DFT results

According to r2SCAN+D3(BJ), a (110)-oriented surface of cubic MgRh2Si (Fm-3m) (d_slab = 4.2 Å) has a work function of 4.24 eV. According to DFT (PBEsol), LaYInGa (P4mm) has a C13 of 53.29 GPa, a C33 of 81.13 GPa, a C44 of 45.86 GPa, a Hill-averaged Poisson ratio of 0.299, a speed of sound (longitudinal, polycrystalline) of 3.863 km s⁻¹ and a speed of sound (shear waves, polycrystal) of 2.070 km s⁻¹. At the r2SCAN meta-GGA level, rhombohedral CaAlGaB2O7 (R3c) shows a calculated density of 2.784 g/cm^3, an avg. NN distance rNN of 1.538 angstrom, an a-axis lattice constant of 4.858 angstrom, a unit cell dimension c of 47.36 angstrom, an average distance from Al to its 4 nearest neighbors of 1.753 angstrom and an average distance from Ga to its 4 nearest neighbors of 1.838 angstrom. According to HSE06 hybrid DFT, a neutral silver vacancy (V_Ag) (4-fold site) in tetragonal Ba2Ag3In4Ga (P-4m2) (supercell of 30 atoms) has a N(E) within ~0.4 eV of EF of 0.459 states/eV per atom. According to rev-vdW-DF2, monoclinic Hf3Te2Se4 (Pm) has a ΔE_mix vs. R-3m HfSe2 and R-3m HfTe2 of 8.604 meV/atom. At the r2SCAN meta-GGA level, a (100)-oriented surface of orthorhombic perovskite lanthanum yttrium oxide (d_slab = 9.1 Å) shows a computed direct band gap of 3.590 eV. At the AM05 level, hafnium on the titanium site (Hf_Ti) in tetragonal Ti2TaCo3 (P4/mmm) (1 out of 8) shows a N(E) within ~0.4 eV of EF of 1.070 states/eV per atom. According to r2SCAN meta-GGA, a (010)-oriented surface of orthorhombic TiCo3Al2 (Cmmm) (d_slab = 12.2 Å) has a surface energy of 2.45 J m⁻². At the r2SCAN+rVV10 level, zirconium on the yttrium site (Zr_Y) (6-fold site) in tetragonal Y8S7 (I4/mmm) (1 out of 16) shows a computed electronic gap between occupied and empty levels of 0.000 eV. At the r2SCAN+SOC level, Pb substituting for Mg in Sr2MgAg (Fm-3m) (1 in 8) shows a N(E) within ~0.4 eV of EF of 0.751 states/eV per atom. According to HSEsol, monoclinic RbCrCl3 (C2/c) (remark: not the ground state) has a computed Eg of 3.20 eV. According to DFT (PBEsol), a (0001)-oriented surface of rhombohedral Ag7Cu2 (R-3) (d_slab = 13.6 Å) has a surface energy of 0.97 J m⁻². According to HSE03, a (001)-oriented surface of orthorhombic Ti2TaSi6 (C222) (d_slab = 6.5 Å) has a N(E) within ~0.2 eV of EF of 0.750 states/eV per atom. According to r2SCAN meta-GGA, iron on the antimony site (Fe_Sb) (site 2 of 3) in trigonal SbTe (P-3m1) (1 out of 24) (remark: doubtful: the moment doesn't fit the electron count, so bands are partly filled on this k-mesh) has a total magnetization of the cell of 3.786 μB and a largest atomic spin magnetic moment of 3.408 μB. At the HSE06 hybrid DFT level, a (110)-oriented surface of monoclinic TaNi5 (C2/m) (d_slab = 12.8 Å) shows a computed Eg of 0.00 eV. At the r2SCAN meta-GGA level, nitrogen on the oxygen site (N_O) (site 1 of 2) in orthorhombic Na3Ca2TaO6 (Fddd) (1 out of 12) shows a ΔE_sub of 5.55 eV.